## tetragonal α-cristobalite SiO2(101) with a surface OCH3 coverage of 4.9 per nm², recoil ejection of SiO(CH3) from the surface, kick along the outward normal to the group SiO(CH3) as a whole, which has 3 Si-O bonds to the surface and whose Si lies 3.33 Å below the highest atom, 1.63 nm² cell at 0 K, one trajectory after a recoil of 31.68 eV
r²SCAN molecular dynamics results
SiO(CH3) height at 49.55 fs relative to its initial position: 3.54 angstrom
SiO(CH3) height at 58.26 fs relative to its initial position: 4 angstrom
SiO(CH3) height at 67.58 fs relative to its initial position: 4.51 angstrom
SiO(CH3) height at 77.88 fs relative to its initial position: 5.04 angstrom

## cubic Mo (No. 229), F-N complex (off-center substitutional F at the Mo site, interstitial N), 108-site supercell
r²SCAN results
remark: not checked against measurements; may include binding to the vacancy beside F; the interaction reaches far, so further shells and periodic images may matter; only an order of magnitude, with no vibrational entropy
log₁₀ K_pair at 100 °C (dilute-limit equilibrium ratio of pair concentration to the product of isolated-solute concentrations, all per host atom): 25.2
log₁₀ K_pair at 400 °C (dilute-limit equilibrium ratio of pair concentration to the product of isolated-solute concentrations, all per host atom): 13.8

## gaseous TiEt4, name: tetraethyltitanium
ωB97M-V without VV10//ωB97X-D3(BJ) results
remark: not checked against measurements
electronic contribution to the mean static polarizability: 21.8 Å³

## fluorinated monoclinic HfO2(-111), with 18.3 F per nm², surface Hf atom (bonded to 3 O and 4 F, and to C of the adsorbate; 2.2 Å below the adsorbate-free surface's top heavy atom) beside intact adsorbed InMe3, coverage 0.76 per nm²
PBEsol ΔSCF on r²SCAN+rVV10 geometries results
remark: its lab check passed, but had no case like this; the surface is metastable, as it has a lower form; partly dissociated, with a bond stretched by over 18%; at best metastable, as a reacted form is lower; a bond of the surface opens; less sure for a transition metal in a compound
Hf 4f7/2 binding energy shift relative to the substrate peak: 0.49 eV

## gas-phase dissociation Te(NEtMe)2 → Te(NEtMe) + NEtMe
B2GP-PLYP-D3(BJ)//ωB97X-D3(BJ) results
remark: not checked against measurements
0 K bond dissociation energy: 1.72 eV

## corundum (Al2O3), yttrium–lanthanum defect pair (Y(Al)–La(Al)), charge -1, spin 1/2, about C1 symmetry, nucleus: O with 3 Al at 1.78 to 1.97 Å and 1 La at 2.18 Å, 3.19 Å from the atom with the most spin
HSE results
¹⁷O Fermi contact term: -60.4 MHz
A_dip(¹⁷O) (A∥ = A_iso + 2A_dip): -7.14 MHz
¹⁷O quadrupolar coupling constant CQ: 3.61 MHz
η: 0.89
integrated spin magnetization in the atom's Voronoi volume: 0.109 electrons
net s-electron spin within the atom's projector augmented-wave sphere: 0.006 electrons

## wurtzite Al0.67Sc0.33N co-doped with Ca (4.17% of cation sites) and Ti (4.17% of cation sites), stress-free, one quasi-random Al28Sc16Ti2Ca2N48 cell, uniform polarization reversal through the layered hexagonal structure
r²SCAN+rVV10 results
remark: this method missed its lab check; probably an upper bound; real films switch at far lower fields
intrinsic Ec from the steepest slope of the path (forward): 10.4 MV/cm
Ec,int from the path's maximum slope, backward direction: 9.5 MV/cm

## GaAs(100)-(2×2), ending in As-S pairs, recoil ejection of S from the surface, kick along the outward normal to the S atom, which has 2 S-Ga and 1 S-As bonds to the surface and lies 0.35 Å below the highest atom, 1.28 nm² cell at 0 K
RPBE on r²SCAN geometries results
remark: not checked against measurements
unrelaxed removal energy of neutral S (all atoms fixed): 5.28 eV

## H-capped Ge(111) (every first-layer Ge bearing a single H), ordered monolayer of the alkyne C20H38 (Ge-H* + R-C≡CH → Ge-CH=CHR*, R = octadecyl), 3.61 molecules per nm², 1 per cell
BEEF-vdW on rev-vdW-DF2 geometries results
remark: this kind of calculation missed its lab check; such changes were mostly too negative
coating-induced vacuum level shift without band bending: -0.87 eV

## amorphous In-Ga-Zn oxide (In:Ga:Zn = 1:4:1), Zn atom (bonded to 3 O and 1 H; to 4 O without the defect; 1.69 Å from the defect) at interstitial H (charge -1; as H on metal; nearest metals Zn at 1.7 Å, Zn at 1.7 Å, Ga at 2.6 Å, Ga at 3.1 Å and In at 3.3 Å)
r²SCAN results
remark: such values missed their lab check; a learned potential made the glass; usually not the lowest form at this charge; the sign means little, as η is near 1
electric quadrupole interaction constant C_Q(⁶⁷Zn): 11.1 MHz
quadrupole asymmetry parameter η: 0.97

## the reaction AlCl3* → AlCl2* + Cl* on Al/Ni-terminated NiAl(110) precovered with 2.4 dmap per nm², 1.64 nm² cell, dmap: 1-dimethylamino-2-propoxide
harmonic transition-state theory on optB88-vdW//rev-vdW-DF2 results
remark: the same calculation in rev-vdW-DF2 missed its lab check on clean surfaces' barriers; the layer has a lower arrangement that the search missed; the saddle has no imaginary mode on a rigid slab; the layer rearranges into a higher form than its reference, and a lower one may exist; may be too fast, as any rise to the separated fragments isn't counted
log10 of the forward rate coefficient in s⁻¹ at 200 °C: 11.8
log10 of the forward rate coefficient in s⁻¹ at 300 °C: 11.9
log10 of the forward rate coefficient in s⁻¹ at 400 °C: 12.0

## a-InGaZnO4, O atom (of a hydroxyl; neighbours In at 2.05 Å (which has 6 O), In at 2.12 Å (6 O); H at 0.978 Å; 0.98 Å from the defect) at interstitial H (charge +1; as a hydroxyl; nearest metals Ga at 2.3 Å, In at 2.5 Å, Zn at 2.5 Å, In at 2.8 Å and In at 3.4 Å), 1 eV broadening, energy scale calibrated to ZnO's measured peak
LAK with a full core hole on r²SCAN geometries results
remark: not checked against measurements; a learned potential made the glass; includes a lasting rearrangement of the glass
oxygen K-edge photoabsorption cross section at peak 1 of 2: 0.79 Mb
O K-edge absorption cross section at the 2nd of 2 peaks: 1.19 Mb